{"compound": "triclinic C14H26NiO6", "space_group": "P-1, triclinic", "method": "r2SCAN", "largest local magnetic moment (spin contribution) [μ_B]": 1.688}
{"compound": "tetragonal TaV2Ge2", "space_group": "P4/mbm, tetragonal", "method": "r2SCAN", "remark": "doubtful: two programs disagree under PBEsol", "extinction coefficient at 589 nm": 2.995}
{"compound": "trigonal ScAl6GaAs8", "space_group": "P3m1, trigonal", "method": "mTASK", "electron effective mass [m0]": 1.87}
{"compound": "rhombohedral Ti7W6", "space_group": "R-3m, rhombohedral", "method": "PBEsol", "formation energy [eV/atom]": 0.1}
{"compound": "trigonal Cd6SSeTe4", "space_group": "P3m1, trigonal", "method": "Stillinger-Weber (force field)", "modulus of rigidity (Hill average) [GPa]": 23.44, "Young's modulus E in the Hill approximation [GPa]": 60.28, "elastic modulus C11 [GPa]": 79.34, "elastic modulus C12 [GPa]": 32.25, "elastic modulus C13 [GPa]": 28.64, "elastic modulus C33 [GPa]": 84.39}
{"compound": "tetragonal TmAgSe2", "space_group": "P-42_1m, tetragonal", "method": "PBEsol", "average DOS within approximately ±0.2 eV of the Fermi level [states/eV per atom]": 2.036, "near-E_F spin polarization [%]": -78.57, "largest local magnetic moment (spin contribution) [μ_B]": 1.531}
{"compound": "orthorhombic ordered Cd0.75Zn0.25S0.5Te0.5", "space_group": "Pmm2, orthorhombic", "method": "Stillinger-Weber (force field)", "B_0 [GPa]": 55}
{"compound": "rhombohedral Rb2K2MgBi2", "space_group": "R-3m, rhombohedral", "system": "at the lattice parameters of Rb2K2CdBi2", "method": "SCAN", "theoretical smallest valence-to-conduction band gap at the same k-point [eV]": 0.561}